We ran PET-OMAD-S (machine-learned potential) on MgCd₅Zn₆S₉Se₃ (Cm) (far pair) and found that its defect pairing energy (negative when pairing is favourable) is 0.201 eV.
When a Ga_Al center (site 4 of 6) in RhCo₂Ni₃Al₆ (P4mm) (1 in 24) is calculated with BEEF-vdW (remark: doubtful), the net spin magnetization integrated over the cell is 0.992 μ_B.
We ran SevenNet-l3i5 (machine-learned potential) on BeGaSiN₃ (Cc) and found that its B0 is 206 GPa.
When a 2D form of OsOF₃ (Cmcm) (2 layers) is calculated with rev-vdW-DF2 (remark: doubtful), the D(E) averaged from about 0.2 eV below to about 0.2 eV above EF is 0.169 states/eV per atom.
When a sheet of ZrTeS4 (P2/m) (2 layers) is calculated with DFT-LDA (remark: doubtful), the electron band mass is 0.39 m_e.
When magnesium tetraphosphide (MgP₄) (P2₁/c) is calculated with r²SCAN+rVV10 (remark: doubtful: it includes the strain energy of another functional's geometry), the ΔEf is -0.40 eV per atom.
We ran MACE-MPA-0 (machine-learned potential) on a neutral Zr-on-Ta antisite in Zr3TaN4 (R-3m) (32-atom cell, from the pure elements) and found that its formation energy E_f is -1.47 eV.
We ran HSEsol on a slab model of the (112̄0) surface of SrIn₂SnO₆ (about 11 Å thick (on the ordered crystal's own axes), with Se for the outermost O) and found that its conduction band minimum below the vacuum level is 4.42 eV.
When Sb₂STe₂ (P2/m) is calculated with r²SCAN+D3(BJ) (remark: doubtful: the gap is so narrow that the bands may be inverted), the mh* (harmonic average over directions) is 0.173 m_e.
We ran DFT (PBEsol) on a Liᵢ⁰ center in MgIrZn₂O₆ (R3) (40-atom cell) and found that its D(E) averaged from about 0.4 eV below to about 0.4 eV above EF is 0.533 states/eV per atom.
We ran GW (G0W0 from r²SCAN) on TiGaF5 (C2/c) and found that its theoretical maximum gap around the Fermi energy is 4.798 eV and its theoretical HOMO-LUMO gap is 4.798 eV.
We ran DFT (PBEsol) on ordered Mg₀.₄Hg₀.₆Te (F222) and found that its theoretical band gap is 0.29 eV.
We ran DFT (PBEsol) on a (110) slab of Pt₅Ag (P4/mmm) (9.8 Å film) and found that its D(E) averaged from about 0.2 eV below to about 0.2 eV above EF is 1.503 states/eV per atom.
When a Vac_Sn⁰ center (site 1 of 3) in ordered Sn₀.₇₅Ge₀.₂₅O₂ (Cm) (36-atom cell, from the pure elements) is calculated with r²SCAN+D3(BJ) (remark: doubtful: it includes the strain energy of another functional's geometry), the formation energy E_f is 12.21 eV.
When NbW₂Mo (Immm) is calculated with DFT (r2SCAN), the Debye temperature (elastic) is 384.3 K.
When an Oᵢ⁰ center in YInAl₂N₄ (I4̄) (40-atom cell) is calculated with hybrid DFT (HSE06), the maximum atomic displacement in the host lattice is 0.649 angstrom.
We ran DFT (r2SCAN) on TiSnO₄ (I4₁md) and found that its theoretical band gap is 2.19 eV.
We ran hybrid DFT (HSE06) on a Mo_Sr center in tetragonal perovskite strontium hafnium oxide (1 in 8) and found that its net spin magnetization integrated over the cell is 4 μ_B and its max. atomic spin moment ms is 3.287 μ_B.
When a Sbᵢ⁰ center in ordered In₀.₆₂₅Al₀.₃₇₅Sb (Cm) (48-atom cell, from the pure elements) is calculated with DFT (PBEsol), the formation energy E_f is 2.03 eV.
We ran hybrid DFT (HSE06) on the (010) surface of Mg2AgInSe4 (Cm) (4.3 Å film) and found that its surface energy γ is 0.31 J m⁻².
When a slab model of the (110) surface of Sc₃GaO (about 13 Å thick (on the ordered crystal's own axes), with In for the outermost Sc) is calculated with DFT (PBEsol), the average nearest-neighbor distance ⟨dNN⟩ is 2.333 angstrom, the thickness excluding van der Waals radii is 12.22 angstrom and the dNN between a substituted site and the rest of the film is 2.696 angstrom.
When Mg2ZnNiO4 (Cmmm) is calculated with RPA@r²SCAN (remark: not the ground state), the ΔEf is -2.22 eV per atom.
We ran DFT (r2SCAN) on PdAu₆In₂ (C2/m) and found that its D(E) averaged from about 0.2 eV below to about 0.2 eV above EF is 0.277 states/eV per atom.
When a Fe_Cu center in Hf₃Cu₂Zn₃ (P6̄2m) (1 in 6) is calculated with OFR2 (remark: doubtful: it includes the strain energy of another functional's geometry), the substitution energy E_sub is -0.57 eV.